With HSE06, as a correction to r2SCAN+rVV10, we obtain for a (110)-oriented ordered Mg0.25Cd0.75S surface (P-43m) a HSE06 E_vac − E_VBM at the most stable surface of 6.84 eV and a HSE06 electron affinity of 4.07 eV. With the study of a defect (r2SCAN, against HSE06's band edges), we obtain for a Li interstitial (Li_i) in β-strontium aluminate (P63) an E_form (mid-gap Fermi level, growth conditions favoring the defect) of -1.41 eV and a midgap interstitial formation energy E_form relative to the elemental phase of -2.06 eV. With r2SCAN, we obtain for a (12-1)-oriented SrCa3Sn4O12 surface (Pm) an E_surf of 1.48 J/m2. Calculations on a (110)-oriented La3VO6 surface (Cmc21) with r2SCAN+U yield an E_ads(CO) on a metal or metalloid ion of -0.28 eV. Calculations on a (105)-oriented Ti2Cu surface (I4/mmm) with r2SCAN yield an E_vac − EF of 3.95 eV. With r2SCAN, we obtain for a (111)-oriented TbIrGa3 surface (Pm-3m) an E_surf of 1.41 J/m2. Calculations on LiMgPt2Al2 (P-3m1) with r2SCAN yield a mass density of 9.07 g/cm3, an energy relative to competing phases of -17 meV atom⁻¹, a cohesive energy of 4.57 eV/atom and a density of states at the Fermi energy of 0.17 per eV per atom. Calculations on Mg2HgTe3 (P3m1) with HSE06 yield a computed band gap of 1.37 eV. With G₀W₀@r2SCAN, we obtain for LiNO2·H2O (P21/c) a computed QP gap at the G0W0 level of 7.47 eV. Calculations on barium metaniobate (Pmma) with r2SCAN+rVV10 yield a net magnetization of 0.00 Bohr magnetons per atom. With PET-MAD, we obtain for the (001) surface of ZrSiS (P4/nmm) a non-dissociative NH3 adsorption energy for structures optimised and evaluated with a machine-learning interatomic potential of -0.64 eV. Calculations on a (101)-oriented CsBaI3 surface (Pnma) with r2SCAN+rVV10 yield an IP of 6.17 eV. With HSE06, we obtain for Ca3PtAs2 (Pnma) a computed lowest direct bandgap of 0.43 eV and a computed Eg (with SOC) of 0.42 eV. With r2SCAN+U, we obtain for GeV3O9 (Cc) a volume per atom of 14.6 Å³ per atom. With r2SCAN+rVV10, we obtain for Cs2TiS3 (Cmcm) a shear modulus of 14 GPa and a Young modulus of 36 GPa. Calculations on a Ni interstitial (Ni_i) in BaSn3O4 (P-62c) with r2SCAN, against HSE06's band edges yield a donor energy level below the bottom of the conduction band of 1.51 eV, an acceptor level above the VBM of 2.05 eV and a depth of the defect's deepest level from the nearer band edge of 1.05 eV.